DFT results

amorphous SiO2 terminated with free OH groups at 1.4 per nm², etch step (*O)3SiF + HF(g) + NH3(g) → (*O)2SiF2 + *OH + NH3(g) (HF breaking the Si-O back bond, with NH3 as the proton's relay), Si center, neighbors before reaction F (1.58 Å), O (1.62 Å), O (1.64 Å) and O (1.66 Å), scission of the 1.66 Å bond, 1.45 nm² cell; r2SCAN+rVV10 (remark: one patch of a glass that a learned potential made; one site of one small amorphous model; other bonds change too; the surface is metastable, as it has a lower form); Si–F distance of the newly created bond at the product geometry 1.59 Å; O–H distance of the newly created bond at the product geometry 0.96 Å
interstitial C atom close to the interface between SiO2 and 4H-SiC(1-100), host: amorphous SiO2, depth from interface 2: 5.1 Å, coordination at charge +2: 1 O + 1 Si, at charge -2: 1 O + 2 Si; r²SCAN (remark: one site in one model; includes a wider rearrangement of the stack; its depth differs with its charge; the same calculation in HSE06 missed its lab check); effective correlation energy U_eff at charge state 0 2.31 eV
one N2 molecule on a suspended 1H-MoS2 monolayer with a MoS₆ vacancy (one Mo plus its six S neighbours); r2SCAN+rVV10 (remark: the empty opening is metastable; the gas bonds to the opening on its way, and may stay there; the molecule can also react with the sheet); ZPE correction to the energy of the transition state for passing through, relative to the free gas 0.028 eV
reaction Ti(CH3)Cl3(g) + Si2Cl6(g) + 5 H2(g) → TiSi2(s) + CH4(g) + 9 HCl(g); rev-vdW-DF2 (remark: this method missed its lab check, putting depositions too far uphill); ΔE_el for the reaction 5.60 eV; free energy of reaction, ΔG_r, at 200 °C and a partial pressure of 1 bar for each gas 3.70 eV; free energy of reaction, ΔG_r, at 300 °C and a partial pressure of 1 bar for each gas 3.29 eV; free energy of reaction, ΔG_r, at 400 °C and a partial pressure of 1 bar for each gas 2.89 eV